r2SCAN predicts that ZnLaYAl intermetallic (F-43m) (remark: without LO-TO splitting) has a highest-frequency Γ mode without LO–TO splitting of 220 cm-1.
PBEsol gives Be2SbN3 (Cmc21) a direction-averaged hole mass mh (harmonic mean) of 0.543 m₀, a Voigt–Reuss–Hill shear modulus of 117.1 GPa, a Hill Young's modulus EH of 286.1 GPa, a Poisson's ratio (Voigt–Reuss–Hill average) of 0.222 and a speed of sound (longitudinal, polycrystalline) of 7.923 km/s.
r2SCAN predicts that Ir2RhPt intermetallic (I-4m2) has an atomic volume of 14 Å³ per atom.
MACE-MPA-0 (machine-learned potential) predicts that MnNi5 intermetallic (Cmmm) ([100], [010] shear strain component = +1.12%) has a strain energy per atom of 0.536 meV/atom and a shear stress τ of 1.362 GPa.